DFT results

Cu2MgSbSe4 (I-42m)
functional: r2SCAN+rVV10
dNN(Cu–Se): 2.41 Å
dNN(Mg–Se): 2.57 Å
dNN(Sb–Se): 2.69 Å

Ti3InB (Pm-3m)
functional: r2SCAN
dNN(Ti–B): 2.16 Å
dNN(Ti–In): 3.05 Å

RbLi3Ta4O12 (Im-3)
functional: r2SCAN
dNN(Ta–O): 1.99 Å
dNN(Li–O): 2.16 Å
dNN(Rb–O): 2.75 Å

Mn3Ni (I4/mmm)
functional: r2SCAN
smallest manganese–manganese separation d_min: 2.56 Å
dNN(Mn–Ni): 2.58 Å